DFT results

Calculations on MgAl2SnO6 [R3] with MACE-MPA-0 (machine-learned potential) yield a formation enthalpy of -2.7 eV per atom.

With PBEsol, we obtain for Ti4NiPd [P4/mmm] a formation enthalpy of -0.4 eV per atom.

With r2SCAN+D3(BJ), we obtain for LaInSi [Pmmm] (remark: doubtful: it includes the strain energy of another functional's geometry) a formation enthalpy of -0.6 eV per atom.

Calculations on Nb6CN5 [R32] with r2SCAN+rVV10 yield a formation enthalpy of -1.2 eV per atom.

Calculations on MgZn2SSe2 [Immm] with HSE06 yield a formation enthalpy of -0.9 eV per atom.

With r2SCAN+rVV10, we obtain for BeZn3S2Se2 [Amm2] a formation enthalpy of -0.9 eV per atom.

With WC, we obtain for Rb2VF4 [I4/mmm] (remark: doubtful: it includes the strain energy of another functional's geometry) a formation enthalpy of -2.8 eV per atom.

With PBEsol, we obtain for Ba2PI [R3m] a formation enthalpy of -1.5 eV per atom.

With LDA, we obtain for BaSrGa4O8 [F-43m] (remark: doubtful: it includes the strain energy of another functional's geometry) a formation enthalpy of -2.3 eV per atom.

With r²SCAN, we obtain for Sr2Nb2O7 [C2/m] a formation enthalpy of -3.2 eV per atom.

Calculations on CaMg3C8 [Immm] with AM05 (remark: doubtful: it includes the strain energy of another functional's geometry) yield a formation enthalpy of 0.5 eV per atom.

With rev-vdW-DF2, we obtain for Hf2ZrInC [P4/mmm] (remark: doubtful: it includes the strain energy of another functional's geometry) a formation enthalpy of -0.6 eV per atom.

With r²SCAN, we obtain for CoSnPb [Ima2] a formation enthalpy of 0.3 eV per atom.

With r²SCAN, we obtain for V3Ag4 [P6/mmm] a formation enthalpy of 0.3 eV per atom.

Calculations on Ti3MoRh2 [P4/mmm] with HSE06 (remark: doubtful: it includes the strain energy of another functional's geometry) yield a formation enthalpy of -0.7 eV per atom.

Calculations on ordered In2.5Ga0.5NPAs [P1] with PBEsol yield a formation enthalpy of -0.1 eV per atom.

Calculations on InGaAl2N3As [Cm] with r²SCAN yield a formation enthalpy of -0.6 eV per atom.

Calculations on ordered Na0.25Li0.75Cl0.75Br0.25 [Pm-3m] with r²SCAN yield a formation enthalpy of -2.0 eV per atom.

Calculations on KTlIn2F4 [Pm] with PET-MAD-S 1.6 (machine-learned potential) yield a formation enthalpy of -2.1 eV per atom.

Calculations on In4Al3P4Bi3 [R3m] with PET-MAD-S 1.6 (machine-learned potential) yield a formation enthalpy of -0.2 eV per atom.

Calculations on SrCa5Ga4As8 [C2] with PBEsol yield a formation enthalpy of -0.8 eV per atom.

Calculations on BaIrSnO6 [P312] with MACE-MPA-0 (machine-learned potential) (remark: not the ground state) yield a formation enthalpy of -1.7 eV per atom.

Calculations on ordered Ta0.5Nb0.5Si0.5Ge0.5 [Pmm2] with r²SCAN yield a formation enthalpy of -0.2 eV per atom.

With vdW-DF3-opt2, we obtain for AgBrCl [P21/m] a formation enthalpy of -0.5 eV per atom.